Simulation summary

Formula & Symmetry & Functional & Remark & Theoretical band gap [eV] \\
\hline
Ba$_6$Co$_{11}$Ga$_2$O$_{26}$ & P-3m1 & HSE & - & 2.34 \\
BaAg$_2$Te$_2$Se$_6$ & P-1 & HSE & - & 1.07 \\
ZnZr(SO$_4$)$_3$ & R3c & HSE & - & 5.92 \\
Rb$_2$KCrH$_6$ & Fm-3m & HSE & - & 5.12 \\
C$_{13}$H$_{13}$N$_3$O$_4$ & Pc & HSE & - & 2.78 \\
NaMg4P3 & R-3m & HSE & - & 2.04 \\
Ta$_4$Ru$_5$Sn & P4/mmm & r²SCAN & - & 0.00 \\
Te$_{17}$Se$_{12}$ & P1 & HSE & - & 0.99 \\
Cs$_2$HgBrCl$_3$ & Immm & r2SCAN+rVV10 & - & 1.47 \\
RbKPb2As2 & P3m1 & HSE & - & 0.65 \\
Na$_4$Ce$_3$PmS$_8$ & R-3m & r²SCAN & 4f levels left out & 0.76 \\
Rb2LiSrBr5 & Cmc21 & HSE & - & 5.54 \\
KYbBi & P4/nmm & HSE & - & 1.24 \\
Sr$_2$Pd$_4$Sb$_3$P & P-4m2 & HSE & - & 0.00 \\
CsLaMgBr$_6$ & P-31c & HSE & - & 5.54 \\
CsTc3Se4Br2 & P21/c & r2SCAN+rVV10 & - & 1.18 \\
MnIn$_2$O$_5$ & Pnma & r2SCAN+U & - & 1.59 \\
Tl$_2$MnCrF$_6$ & I4/mmm & HSE & - & 2.56 \\
RbMgZrSe$_3$ & P2$_1$/m & r2SCAN+rVV10 & - & 0.00 \\
Y2Pd4Pt2B & I4/mmm & r²SCAN & - & 0.00 \\
K$_2$Hg$_2$NiBr$_8$ & P-1 & HSE & - & 2.63 \\
Rb$_2$CeThSe$_4$ & P2/m & HSE & - & 0.00 \\
SrAcCuO$_4$ & Cmcm & HSE & - & 1.93 \\
Y$_4$Ti$_2$Nb$_2$O$_{15}$ & Imm2 & r²SCAN & - & 3.10 \\